Computed values

Formula; System; Functional; Remark; Result
amorphous indium gallium oxide with an atomic In:Ga ratio of 1:1; "O atom (bonded to 3 In; 2.99 Å from the defect) at an O vacancy (charge +2; the missing O was bonded to 2 In and 2 Ga; nearest metals Ga at 2.0 Å, Ga at 2.1 Å, In at 2.4 Å, In at 2.5 Å and Ga at 3.2 Å)"; HSE06 on r2SCAN geometries; "such values missed their lab check; a learned potential made the glass"; ¹⁷O NMR quadrupolar coupling parameter C_Q 4.56 MHz
amorphous gallium zinc oxide with an atomic Ga:Zn ratio of 5:1; "O atom (bonded to 3 Ga; 2.71 Å from the defect) at an O vacancy with one H 2.1 Å away (charge -1; as H on metal; the missing O was bonded to 3 Ga; the metals nearest to the vacant site are Ga at 1.5 Å, Ga at 1.6 Å, Ga at 2.1 Å, Ga at 3.2 Å and Zn at 3.3 Å)"; LAK on r2SCAN geometries; "such values missed their lab check; a learned potential made the glass; metals trap two of the electrons"; ¹⁷O NMR quadrupolar coupling parameter C_Q 4.74 MHz
amorphous multicomponent oxide with In, Ga and Zn cations in a mole ratio of 1:4:1; "O atom (bonded to 3 Ga and 1 Zn; 3.49 Å from the defect) at an O vacancy holding two H (charge 0; as two H on metals; the missing O was bonded to 1 In, 1 Ga and 2 Zn; nearest metals Zn at 1.9 Å, Zn at 2.0 Å, In at 2.2 Å, Ga at 2.3 Å and Ga at 3.6 Å)"; r2SCAN; "such values missed their lab check; a learned potential made the glass; includes a lasting rearrangement of the glass"; "¹⁷O NMR quadrupolar coupling parameter C_Q -2.91 MHz; asymmetry parameter of the nuclear quadrupole interaction 0.49"
amorphous indium gallium oxide with an atomic In:Ga ratio of 1:5; "O atom (neighbours Ga at 1.81 Å (which has 4 O), Ga at 1.85 Å (4 O), In at 2.18 Å (5 O); 3.27 Å from the defect) at an O vacancy holding one H (charge +1; as H on metal; the missing O was bonded to 1 In and 2 Ga; nearest metals Ga at 1.6 Å, In at 2.3 Å, Ga at 2.7 Å, Ga at 2.9 Å and Ga at 3.2 Å)"; r2SCAN; "such values missed their lab check; a learned potential made the glass; includes a lasting rearrangement of the glass"; "¹⁷O NMR quadrupolar coupling parameter C_Q 6.04 MHz; asymmetry parameter of the nuclear quadrupole interaction 0.36"
amorphous gallium zinc oxide with an atomic Ga:Zn ratio of 1:1; "O atom (bonded to 1 Ga and 2 Zn; 2.89 Å from the defect) at interstitial H (charge +1; as a hydroxyl; nearest metals Zn at 2.4 Å, Zn at 2.4 Å, Zn at 2.6 Å, Ga at 2.7 Å and Zn at 2.7 Å)"; r2SCAN; "such values missed their lab check; a learned potential made the glass; includes a lasting rearrangement of the glass"; "¹⁷O NMR quadrupolar coupling parameter C_Q 5.18 MHz; asymmetry parameter of the nuclear quadrupole interaction 0.42"
amorphous multicomponent oxide with In, Ga and Zn cations in a mole ratio of 5:1:6; "O atom (of a hydroxyl; neighbours Zn at 2.04 Å (which has 4 O), Zn at 2.22 Å (5 O), In at 2.52 Å (6 O); H at 0.970 Å; 0.97 Å from the defect) at interstitial H (charge +1; as a hydroxyl; nearest metals Zn at 2.4 Å, Ga at 2.6 Å, Zn at 2.6 Å, Zn at 2.7 Å and In at 2.8 Å)"; r2SCAN; "such values missed their lab check; a learned potential made the glass"; "¹⁷O NMR quadrupolar coupling parameter C_Q -6.29 MHz; asymmetry parameter of the nuclear quadrupole interaction 0.41"
amorphous indium zinc oxide with an atomic In:Zn ratio of 1:2; "O atom (bonded to 1 In and 3 Zn; 2.62 Å from the defect) at an O vacancy holding one H (charge +1; as H on metal; the missing O was bonded to 4 Zn; nearest metals Zn at 1.8 Å, Zn at 1.8 Å, Zn at 2.0 Å, Zn at 2.4 Å and Zn at 3.1 Å)"; LAK on r2SCAN geometries; "such values missed their lab check; a learned potential made the glass"; ¹⁷O NMR quadrupolar coupling parameter C_Q -3.11 MHz
amorphous multicomponent oxide with In, Ga and Zn cations in a mole ratio of 4:1:1; O atom (bonded to 2 Ga and 1 Zn at 1.85 to 1.98 Å), quenched sample no. 5, free of defects; LAK on r2SCAN geometries; "such values missed their lab check; a learned potential made the glass"; ¹⁷O NMR quadrupolar coupling parameter C_Q 5.35 MHz
amorphous multicomponent oxide with In, Ga and Zn cations in a mole ratio of 3:2:1; "O atom (bonded to 1 In, 1 Ga and 1 Zn; 3.02 Å from the defect) at an O vacancy (charge 0; the missing O was bonded to 3 In and 1 Zn; nearest metals In at 1.9 Å, Zn at 1.9 Å, In at 2.1 Å, In at 3.2 Å and Zn at 3.5 Å)"; HSE06 on r2SCAN geometries; "such values missed their lab check; a learned potential made the glass; it may ionize in a larger cell"; ¹⁷O NMR quadrupolar coupling parameter C_Q 4.15 MHz
amorphous multicomponent oxide with In, Ga and Zn cations in a mole ratio of 2:1:3; "O atom (bonded to 3 In and 1 Zn; 3.41 Å from the defect) at interstitial H (charge -1; as a hydroxyl; nearest metals In at 2.3 Å, In at 2.5 Å, Zn at 2.5 Å, Zn at 2.6 Å and Zn at 2.7 Å)"; r2SCAN; "such values missed their lab check; a learned potential made the glass; metals trap two of the electrons, and in HSE06 such forms are almost never as stable as charge +1"; "¹⁷O NMR quadrupolar coupling parameter C_Q -1.89 MHz; asymmetry parameter of the nuclear quadrupole interaction 0.81"
amorphous multicomponent oxide with In, Ga and Zn cations in a mole ratio of 1:3:2; O atom (bonded to 1 In and 2 Ga at 1.79 to 2.17 Å), quenched sample no. 8, free of defects; LAK on r2SCAN geometries; "such values missed their lab check; a learned potential made the glass; the sign means little, as η is near 1"; ¹⁷O NMR quadrupolar coupling parameter C_Q -5.20 MHz
amorphous In-Zn oxide (In:Zn = 1:1); "O atom (bonded to 2 In and 2 Zn; 3.86 Å from the defect) at an O vacancy holding two H (charge 0; as two H on metals; the missing O was bonded to 3 In and 1 Zn; nearest metals Zn at 1.9 Å, In at 2.1 Å, In at 2.2 Å, In at 2.8 Å and In at 3.0 Å)"; r2SCAN; "such values missed their lab check; a learned potential made the glass"; "¹⁷O NMR quadrupolar coupling parameter C_Q 4.75 MHz; asymmetry parameter of the nuclear quadrupole interaction 0.35"